Crystal  Space group  Case  Theory  Remark  Result
Nb2Ru  Fmmm  -  r²SCAN  -  unit cell dimension a 4.531 Å; unit cell dimension b 4.527 Å; c-axis lattice parameter 9.674 Å; density 9.602 g cm⁻³; average nearest-neighbour interatomic distance 2.760 Å; Nb–neighbour distance averaged over the 14 closest atoms 2.967 Å
Sr2GeO4 (strontium orthogermanate)  I4/mmm  neutral Ge_i defect, 35-atom supercell  HSE  -  calculated largest energy gap near the Fermi level 2.541 eV; calculated electronic gap between occupied and empty levels 2.541 eV
TbRh2Ge2  I4/mmm  -  PBEsol+DMFT  4f levels left out  calculated energy band gap 0.00 eV
CsRbPdS2  Imm2  -  GGA-PBEsol  -  calculated energy band gap 1.02 eV
Zr3Ga3Al  -  (100)-oriented film, film thickness ~10 Å, plane indexed on the ordered lattice, In replacing the outermost Al atoms  GGA-PBEsol  -  average nearest-neighbour interatomic distance 2.655 Å; thickness t measured between outermost atomic centres 9.998 Å; minimum distance d_min from a substitution site to any atom in the rest of the slab 2.793 Å
Na3Sr2CaSb2Bi  Amm2  (010) surface, 20.9 Å film  GGA-PBEsol  -  E_vac − E_VBM 2.72 eV
Au2ZnAl2(010) surface  Pmmn  6.5 Å thick layer  HISS+SOC  doubtful  work function Φ 4.56 eV
RbAgCl3  C2/c  -  r²SCAN  -  G_VRH 6.91 GPa; aggregate Young's modulus Y (VRH) 17.96 GPa; ν (Hill average) 0.299; polycrystalline longitudinal sound velocity 2.686 km/s; polycrystalline transverse sound velocity 1.438 km/s; θD from the mean sound velocity 154.2 K